DFT results

Cu in Fm-3m, #225, pair of substitutional magnesium (replacing copper) and interstitial boron atoms, 108-site supercell
functional: PBEsol on rescaled r2SCAN geometries
remark: not checked against measurements; the lone B has another site of nearly the same energy
binding energy of the lowest-energy configuration found (positive = attractive): 0.186 eV